Simulation summary

Formula, Symmetry, Case, Functional, Remark, Result
clean β-Si3N4(0001) surface, -, "C atom (bonded to F and 2 C, and to N of the surface) of intact adsorbed hexafluorobutadiene, coverage = 0.67/nm2", r2SCAN ΔSCF on r2SCAN+rVV10 geometries, "its lab check passed, but had no case like this; the surface is metastable, as it has a lower form; at best metastable, as a reacted form is lower", "core-level C 1s binding energy (from the vacuum level of the adsorbate-free surface, calibrated to one measured line) 294.85 eV"
a shorted capacitor of tetragonal (P4mm) PbZr0.5Ti0.5O3 (001) between Rh(001) electrodes, -, "17 cation planes thick, ending in (Zr,Ti)O2, ordered alloy, fcc Rh strained to fit the film, abrupt single-domain model, planes counted from the interface that the polarization points away from", r2SCAN+rVV10, not checked against measurements; the electrode is strained by up to 6.0%, density of states at the Fermi level in cation plane 1 0.063 per eV per cation; density of states at the Fermi level in cation plane 2 0.0069 per eV per cation; density of states at the Fermi level in cation plane 3 0.0020 per eV per cation; density of states at the Fermi level in cation plane 4 0.00016 per eV per cation; density of states at the Fermi level in cation plane 5 6.8e-05 per eV per cation; density of states at the Fermi level in cation plane 6 6.8e-06 per eV per cation
"Si0.5Ge0.5(100) terminated with OH on the Si and H on the Ge of every mixed Si–Ge dimer, in an alternating arrangement along the row", -, "recoil ejection of GeH from the surface, GeH recoiling as a unit along the outward normal, bound to the surface by 3 Ge–Si bonds, its Ge initially 2.14 Å below the uppermost atom, 1.22 nm² supercell at 0 K", r2SCAN molecular dynamics, not checked against measurements, threshold recoil energy (at which the Ge leaves as Ge) 8.37 eV
MgO, Fm-3m, "Ti on Mg's site next to a vacancy of O, in its lowest form at each charge", r²SCAN, the supercell may bias an open shell's anisotropy; not checked against measurements, "slope of the formation energy with tensile biaxial strain in the (001) plane (charge 0, minimum over orientations) -80 meV/%; slope of the formation energy with tensile biaxial strain in the (001) plane (charge 0, maximum over orientations) -55 meV/%; slope of the formation energy with tensile strain under uniaxial stress along [110] (charge 0, minimum over orientations) -38 meV/%; slope of the formation energy with tensile strain under uniaxial stress along [110] (charge 0, maximum over orientations) -26 meV/%"
Si3N4/GaN structure with polar interfaces, -, Si atom (bonded to 4 N at 1.66 to 1.76 Å; 3.4 Å from the defect's centre; 3.3 Å into the amorphous Si3N4 from the interface at the N face (000-1) of GaN) at an N vacancy (charge -1; 4.0 Å into the amorphous Si3N4 from the interface at the N face (000-1) of GaN) in a stack, PBEsol ΔSCF on HSE06 geometries, atoms' shifts narrowly missed their lab check; one small model of the interface; a bond of the stack has broken; the frozen core made Si's shifts 12% too large in test molecules, core-level Si 2p binding-energy shift (relative to the same atom without the defect) -0.31 eV; initial-state part of the Si 2p shift (relative to the same atom without the defect) -0.28 eV; final-state (screening) part of the Si 2p shift (relative to the same atom without the defect) -0.03 eV
reaction (Cp)* → CHCHCHCHCH* on Si-terminated Mo5Si3(110), -, -, harmonic transition-state theory on RPBE//rev-vdW-DF2, -, log10 of the forward rate constant in s⁻¹ (200 °C) 4.8; log10 of the forward rate constant in s⁻¹ (300 °C) 6.2; log10 of the forward rate constant in s⁻¹ (400 °C) 7.3; log10 of the backward rate constant in s⁻¹ (300 °C) 6.0
SiC, F-43m, "P on C's site at the C core of the 30° Shockley partial, Burgers vector 1/6⟨112⟩, line along ⟨110⟩, glide plane (111), core structure: glide set, with its core atoms paired along the line, one defect per 12.3 Å of line", HSE06 on r2SCAN geometries, not checked against measurements, "most stable charge state (at the core, Fermi level at mid-gap) 1 e; most stable charge state (in the bulk, Fermi level at mid-gap) 1 e"
N_O near the a-Al2O3/a-InGa3Zn2O8 interface, -, "site with 1 Al, 1 Ga and 1 Zn neighbors in amorphous InGa3Zn2O8, 0.2 Å away from interface 1", r²SCAN, one site in one model; a metastable level in HSE06; the glass itself may hold the carrier; includes a wider rearrangement of the stack; not converged with the cell's size; the same calculation in HSE06 missed its lab check, transition level above valence band of amorphous InGa3Zn2O8 (+2/+1) 1.45 eV
AlAs, -, "substitutional Ta impurity at the Al site (Ta_{Al}), defects of charge +2 at 1 × 10²⁰ cm⁻³, no scattering by free electrons or holes", PBEsol (partly with r2SCAN force constants) + T-matrix and Boltzmann transport, "the same calculation in r2SCAN missed its lab check on dopants that give free carriers; from a small supercell, whose images affect the defect strongly", lattice thermal conductivity at 300 K (with only the defect's mass change) 27.6 W/(m K)
m-HfO2, -, "pair made of a substitutional S impurity at the O site and an interstitial H atom (S_{O}–H_{i}), O site, CN = 3 (Hf), d_avg = 2.08 Å, M = 1 μB (q = +2), 0 μB (q = +1)", r²SCAN, it has rearranged away from the named sites; one charge is never the lowest (negative U); this method missed its lab check, transition level above valence band (+2/+1) 0.69 eV; transition level below conduction band (+2/+1) 3.90 eV
amorphous Ga-Zn oxide (Ga:Zn = 1:2), -, "Zn atom (bonded to 4 O; 3.76 Å from the defect) at an O vacancy (charge 0; the missing O was bonded to 1 Ga and 3 Zn; nearest metals Zn at 1.4 Å, Ga at 1.7 Å, Zn at 2.5 Å, Zn at 2.7 Å and Zn at 2.8 Å)", LAK on r2SCAN geometries, such values missed their lab check; a learned potential made the glass, quadrupole coupling C_Q of ⁶⁷Zn 17.8 MHz
antipolar orthorhombic (Pbca) ZrO2 with Al on 6.25% of the cation sites and Cl on 3.12% of the anion sites, -, "stress-free, one quasi-random Zr30Al2O62Cl2 cell", r2SCAN+rVV10, -, volume per cation site 33.85 Å³
"OH-terminated α-Al2O3(1-102) with terminal and bridging OH densities of 4.1 and 4.1 nm⁻², respectively", -, "O atom (bonded to H and C; donating an H bond to O) of intact adsorbed acetylacetone (enol), coverage = 0.82/nm2", r2SCAN on r2SCAN+rVV10 geometries, "at best metastable, as a reacted form is lower", "Bader charge of O (ground state) -1.27 e; Bader charge of O (with the core hole, counting its charge) -0.77 e; adsorbate's gain of Bader electrons with the core hole (which overstates the charge transfer) 0.14"
conversion of adsorbed HCHO to adsorbed HCO plus adsorbed hydrogen on Ru(0001) covered beforehand by 0.6 p-cymene per nm², -, "1.59 nm² cell, cymene: p-cymene", RPBE//rev-vdW-DF2, not checked against measurements; an adsorbed state may be short-lived, reaction energy (each species adsorbed separately) -0.37 eV
amorphous SiO2 with a surface OH density of 4.1 nm⁻², -, "band of the symmetric C-H stretch of CH3 bonded to O (one mode per cell) at the reacting site after the step O-H* + SiMe3(OMe) → O-SiMe2(OMe)* + CH4, 1.5 nm² per periodic cell", r2SCAN+rVV10, "one small patch, and a learned potential made the glass; the product may have lower forms", mean length of the stretching bonds 1.093 Å; Cartesian force constant between the bond's two atoms (along the bond) 30.0 eV/Å²
monoclinic ZrO2, -, "substitutional Ba impurity at the Zr site (Ba_{Zr}), M_tot = 1 μ_B at q = -1, M_tot = 0 μ_B at q = -2", HISS, one charge is never the lowest (negative U); such values missed their lab check, "relaxation energy (charge -1, from the geometry of charge -2) 1.46 eV; Huang Rhys factor (charge -1, from the geometry of charge -2) 46; effective phonon energy (charge -1, along the -1/-2 configuration coordinate) 28 meV; relaxation energy (charge -2, from the geometry of charge -1) 1.78 eV; Huang Rhys factor (charge -2, from the geometry of charge -1) 59; effective phonon energy (charge -2, along the -1/-2 configuration coordinate) 27 meV"
α-Bi2Te3, -, interstitial P atom (P_{i}), DD-RSH-CAM, "a lower state may be missing; spin-orbit coupling matters here, and is left out; this method missed its lab check", transition level above valence band (+3/-1) 0.37 eV; transition level below conduction band (+3/-1) 0.33 eV
N vacancy near the interface of a Si3N4 layer on the polar faces of Al0.25Ga0.75N, -, "within amorphous Si3N4, 1.5 Å from interface 1 (Al0.25Ga0.75N (0001), metal face, against Si3N4), site bound to 1 Ga + 2 Si", HSE06, one site in one model; a metastable level; the defect moves or rebonds away from this site; not converged with the cell's size; this method missed its lab check, transition level above valence band of Al0.25Ga0.75N (+1/0) 2.75 eV; transition level below conduction band of Al0.25Ga0.75N (+1/0) 0.97 eV; transition level above valence band of amorphous Si3N4 (+1/0) 2.08 eV; transition level below conduction band of amorphous Si3N4 (+1/0) 2.37 eV; transition level above valence band of Al0.25Ga0.75N (0/-1) 2.20 eV; transition level below conduction band of Al0.25Ga0.75N (0/-1) 1.52 eV
the reaction Ni(Me-amd)* → Ni* + Me-amd* on Si-terminated NiSi2(111) precovered with 5.2 CH3 per nm², -, "1.15 nm² cell, Me-amd: N,N'-dimethylacetamidinate", RPBE//rev-vdW-DF2, this method puts whole depositions too far uphill, reaction energy (each species adsorbed separately) 0.42 eV
outward transport of nitrogen atoms at the PtSi (011) facet terminated by silicon, -, "with b < a < c, N loading of 1.3 atoms/nm², from the most stable site in the first 2.37 Å beneath the surface out to the most stable surface site", BEEF-vdW on rescaled rev-vdW-DF2 geometries, "not checked against measurements; a whole plane shifted sideways, so it may depend on the slab's size; the saddle leads to a state with a displaced host atom; not the effective barrier, as the route passes a lower minimum that would trap the atom", energy of the saddle point relative to the starting site (without zero-point energy) 1.35 eV
amorphous Ga-Zn oxide (Ga:Zn = 2:1), -, "Zn atom (bonded to 4 O; 2.90 Å from the defect) at interstitial H (charge -1; as a hydroxyl; nearest metals Ga at 2.3 Å, Zn at 2.4 Å, Ga at 2.5 Å, Ga at 2.5 Å and Zn at 2.7 Å)", HSE06 on r2SCAN geometries, such values missed their lab check; a learned potential made the glass; metals trap two of the electrons; includes a lasting rearrangement of the glass, quadrupole coupling C_Q of ⁶⁷Zn -31.5 MHz
orthorhombic NiSi, No. 62, "pair of off-center substitutional N atoms on Ni sites, MnP-type, supercell with 96 lattice sites", PBEsol on rescaled r2SCAN geometries, "not checked against measurements; may include binding to the vacancy beside N; the two sharing one site, which wasn't tried, may be lower; the interaction reaches far, so further shells and periodic images may matter; only an order of magnitude, with no vibrational entropy", "log10 of the equilibrium pairing constant (the pairs' concentration over the product of the lone atoms', all per host atom, in dilute solution at 100 °C) 21.3; log10 of the equilibrium pairing constant (the pairs' concentration over the product of the lone atoms', all per host atom, in dilute solution at 400 °C) 11.9"
B4 ZnO with 4.17% S occupancy of the anion site, -, "Zn48O46S2 cell at zero stress, most favorable ferroelectric switching path found without constraints in 48 formula units", HSE06 on r2SCAN+rVV10 geometries, not checked against measurements, switching barrier 50.9 meV per formula unit
"In-Ga-Zn oxide (amorphous, 1:3:6 metal atomic ratio)", -, "O atom (neighbours Ga at 1.84 Å (which has 4 O), Ga at 1.90 Å (4 O), Zn at 2.00 Å (4 O); 2.46 Å from the defect) at an O vacancy with one H 2.4 Å away (charge 0; as H on metal; the missing O was bonded to 1 Ga and 2 Zn; the metals nearest to the vacant site are Zn at 1.6 Å, Ga at 1.8 Å, Ga at 2.7 Å, Zn at 2.9 Å and Zn at 3.4 Å)", LAK on r2SCAN geometries, not checked against measurements; a learned potential made the glass; this form is never the stable one in HSE06, isotropic ¹⁷O hyperfine coupling -34.3 MHz; principal ¹⁷O hyperfine value (smallest in size) -26.5 MHz; principal ¹⁷O hyperfine value (middle in size) -26.7 MHz; principal ¹⁷O hyperfine value (largest in size) -49.7 MHz
"amorphous Si28B6P4O75 (BPSG, 3 B : 2 P : 14 Si)", -, "reaction Si-O + H2S → Si-SH + H-O of one molecule with one Si-O bond, scission of a representative 1.61 Å bond, with 4 O around the attacked silicon and 2 Si subtending 150° at the leaving oxygen", r2SCAN+rVV10, not checked against measurements; the glass is a bond-switching model, energy of the molecule beside the bond before it reacts (relative to the free gas and the empty glass) -0.35 eV
amorphous TiO2 network, -, "reaction Ti-O + H2S → Ti-SH + H-O of one molecule with one Ti-O bond, for one 1.88 Å Ti–O bond chosen for its low-energy transition state, attacked Ti coordinated by 6 O, leaving O by 3 Ti, Ti–O–Ti angles 94° and 131° to that bond", PBE0-D3(BJ) on r2SCAN+rVV10 geometries, a learned potential made the glass, "calculated gap of the cell at Γ (before the molecule comes) 4.97 eV; calculated gap of the cell at Γ (with the molecule beside it, before it reacts) 4.34 eV"
the aqueous cleavage of the Si-C bond of Si(OH)3-CH3 (a cluster model of a low-k organosilicate) by HF2⁻, -, "6 further explicit waters, etchant at 1 mol/L, associative path", LC-ωPBE-D3(BJ)/SMD//B3LYP-D4, this method missed its lab check, "Gibbs energy of the reactant complex relative to the separated reactants (25 °C) 9.2 kJ/mol; Gibbs energy of the first transition state relative to the separated reactants (Si-F forms, 25 °C) 69.2 kJ/mol; Gibbs energy of the intermediate relative to the separated reactants (adduct, 25 °C) 48.5 kJ/mol; Gibbs energy of the second transition state relative to the separated reactants (Si-C breaks and H transfer, 25 °C) 156.6 kJ/mol; Gibbs energy of the product complex relative to the separated reactants (25 °C) -84.3 kJ/mol"
"InSb:Ge (F-43m, N_Ge = 2.3×10²⁰ cm⁻³, 1.56% of Sb sites)", -, "periodic doping, neutral charge state, lattice vectors held at pristine r2SCAN+rVV10 values, SOC off", TASK on r2SCAN geometries, not checked against measurements, shift of the valence band edge on doping (aligned at the host's cores) 0.033 eV; spectral weight kept by the valence band edge 99 %; share of the valence band edge on Ge 1.6 %; shift of the conduction band edge on doping (aligned at the host's cores) 0.014 eV; spectral weight kept by the conduction band edge 100 %; share of the conduction band edge on Ge 0.9 %
CHOH adsorbed on Rh(211) already carrying 5.6 Cl adatoms per square nanometre, -, slab cell with a surface area of 1.07 nm², optB88-vdW//rev-vdW-DF2, the same calculation in rev-vdW-DF2 missed its lab check on clean surfaces; an adsorbed state may be short-lived, change in adsorption energy from the clean surface (positive if weaker) 0.43 eV
Pca2₁ HfO2 with Mg on 6.25% and W on 6.25% of the cation sites, -, "fully relaxed, one Hf28Mg2W2O64 special quasirandom structure (SQS), single-domain, x_1 along the long axis and x_3 along P, with P referenced to fluorite", r2SCAN+rVV10, not checked against measurements, "piezoelectric constant d33 -2.1 pm/V; piezoelectric constant d31 -4.6 pm/V; piezoelectric constant d32 -1.5 pm/V; piezoelectric constant d15 -3.6 pm/V; piezoelectric constant d24 7.0 pm/V; piezoelectric constant d33,f of a clamped film (along c) -3.79 pm/V"
hydrogen-passivated Ge(100)-2×1 surface with one hydrogen atom on each dimer atom, -, "etch step (*Ge)2(*GeH)GeCl + HCl(g) → (*Ge)2GeCl2 + *GeH2 (HCl breaking the Ge-Ge dimer bond), A_cell = 1.28 nm²", HSE06-D3(BJ)//r2SCAN+rVV10, "its k-points omit Γ, so the gap may be too wide", "calculated gap of the thin slab with its surface states (before the step) 1.75 eV; highest occupied level of the slab (before the step, relative to vacuum) -5.42 eV; lowest unoccupied level of the slab (before the step, relative to vacuum) -3.67 eV; calculated gap of the thin slab with its surface states (at the transition state) 1.52 eV; calculated gap of the thin slab with its surface states (with the products adsorbed) 1.81 eV"
hexagonal TaN, No. 189, "Na diffusing by the vacancy mechanism, at a Ta lattice site with a paired Ta vacancy, rich limits bounded by the pure elements or by spontaneously forming vacancies, no competing compounds included", r²SCAN, this method missed its lab check; may not be converged with the cell's size; diffusion in real samples may be far faster, activation energy of diffusion with equilibrium vacancies (Ta-rich) 7.33 eV; activation energy of diffusion with equilibrium vacancies (N-rich) 4.63 eV